{"compound": "Mo3 Rh5", "space_group": "#38", "system": "Ta incorporated on the Mo sublattice (Ta_Mo) (site 3 of 3), substitution level 1/12", "method": "r2SCAN", "near-Fermi-level density of states (DOS, window half-width ≈ 0.4 eV) [states/eV per atom]": 0.771}
{"compound": "Si2 Y3", "space_group": "#127", "system": "Al incorporated on the Si sublattice (Al_Si), 12.5% Al-doped", "method": "HSE06", "near-Fermi-level density of states (DOS, window half-width ≈ 0.4 eV) [states/eV per atom]": 0.609}
{"compound": "SrCuBi", "space_group": "P-6m2", "method": "r2SCAN+rVV10+SOC", "near-Fermi-level density of states (DOS, window half-width ≈ 0.4 eV) [states/eV per atom]": 0.240}
{"compound": "Ca1 In1 Mg1", "space_group": "#139", "method": "r2SCAN+SOC", "near-Fermi-level density of states (DOS, window half-width ≈ 0.4 eV) [states/eV per atom]": 0.570}
{"compound": "Ir1 Nb1 Zn1", "space_group": "#189", "method": "LDA", "near-Fermi-level density of states (DOS, window half-width ≈ 0.4 eV) [states/eV per atom]": 0.740}
{"compound": "Hf2 Pt3 Se5 Te5", "space_group": "#8", "system": "As incorporated on the Se sublattice (As_Se) (site 1 of 5), substitution level 1/10", "method": "TM", "near-Fermi-level density of states (DOS, window half-width ≈ 0.4 eV) [states/eV per atom]": 0.192}
{"compound": "Ag1 In1 Se2", "space_group": "#166", "system": "Ge incorporated on the Ag sublattice (Ge_Ag), substitution level 1/7", "method": "PBEsol", "near-Fermi-level density of states (DOS, window half-width ≈ 0.4 eV) [states/eV per atom]": 0.211}
{"compound": "As1 Cr1 Pt5", "space_group": "#123", "system": "neutral vacancy on the Cr sublattice (V_Cr), calculated in a cell of 28 atoms", "method": "HLE17", "near-Fermi-level density of states (DOS, window half-width ≈ 0.4 eV) [states/eV per atom]": 0.739, "spin polarisation of the electronic states near the Fermi level [%]": 40.79, "net spin magnetisation per cell [Bohr magnetons]": 11.17, "maximum spin magnetic moment on a single atom [Bohr magnetons]": 3.820}